DFT results

AlCa₂Si, (010) thin film, ~11 Å thick, indexed on the ordered crystal's axes, outermost Ca replaced by Li | LDA | E_vac − E_F 3.76 eV
ordered Hf₀.₆Zr₀.₄Se₂, neutral Se-site vacancy (V_Se) (site 3 of 5) in a sheet, calculated in a cell of 30 atoms | r2SCAN | E_vac − E_F 4.78 eV
RbCuFCl2 (I4/mcm), (100) surface, 3.6 Å film | r2SCAN+D4 | E_vac − E_F 6.08 eV
Cu₂La₂Mg(101) (P4/mbm, #127), 7.0-Å-thick slab | HSE06 | E_vac − E_F 2.83 eV